First-principles data

Q: What does PBE+U give for Na2 O8 Sn1 V3 in Cc?
A: The ΔEf is -2.27 eV per atom.

Task: estimate the revPBE result for O6 Pb1 Sn2 Sr1 in I-42m (remark: doubtful: it includes the strain energy of another functional's geometry).
Answer: ΔEf -1.61 eV per atom